DFT results

Compound, Case, Theory, Remark, Computed gap of the cell at Γ (before the molecule comes) [eV], "Computed gap of the cell at Γ (with the molecule beside it, before it reacts) [eV]", Computed gap of the cell at Γ (in the product) [eV]
a-SiCN:H with 39 at.% H (modeled as Si36N22C28H54), "reaction Si-CH3 + HCl → Si-Cl + CH4 of one molecule with one Si-CH3 bond, at one 1.87 Å bond picked for a low transition state and for a low product, with the attacked Si bonded to 2 N and 2 C, and the leaving C to 3 H and 1 Si at angles of 110°, 111° and 113° to the bond", PBE0-D3(BJ) on r²SCAN+rVV10 geometries, the glass is a bond-switching model, 5.67, 5.69, 5.68